solid Ta(C5H7N2)5 (C5H7N2 has SMILES Cc1cc(C)[n-]n1), molecular crystal, space group P21/c, 4 formula units per primitive cell by rev-vdW-DF2 → mean Ta-N bond length 2.127 Å, shortest intermolecular C-H contact 2.54 Å, shortest intermolecular N-H contact 2.56 Å, shortest intermolecular C-C contact 3.34 Å